Crystal, Symmetry, System, Theory, Mean atomic volume [Å3/atom]
orthorhombic hafnium zirconium nickel arsenide (HfZrNi₈As₄), No. 65, +1% biaxial strain in the (100) plane, r2SCAN, 13